Simulation summary

1. Ba2CdAsBi(110) in Cmc21, #36, film thickness 13.7 Å: HSE06 electron affinity 2.0 eV
2. HfY2O5(001) in Cmcm, #63, film thickness 10.8 Å: PBEsol electron affinity 1.3 eV
3. VAlO3 in P21/m, (100) surface, 9.8 Å film: r²SCAN (remark: not the ground state) electron affinity 4.1 eV
4. GaCd2AgSe4(010) in Cm, #8, film thickness 4.2 Å: r²SCAN electron affinity 3.7 eV
5. CdCsAs(100) in P4/nmm, #129, film thickness 9.2 Å: r²SCAN+rVV10 electron affinity 2.2 eV
6. HgCd2Se2Te(010) in Cm, #8, film thickness 6.6 Å: HISS electron affinity 3.9 eV
7. ordered K0.6Na0.4I(010) in Immm, #71, film thickness 10.3 Å: PBEsol electron affinity 1.9 eV
8. cadmium metastannate(100) in Pnma, #62, film thickness 8.4 Å: HSEsol electron affinity 5.0 eV